Calculated properties

Fe5Ni4Ir2Ga (P1) was studied in HSE06 (remark: doubtful: it includes the strain energy of another functional's geometry), where its ΔH_mix relative to Fe₅Ni₆Ga (C2/m) and Fe₅Ir₆Ga (C2/m) equals -38.97 meV atom⁻¹.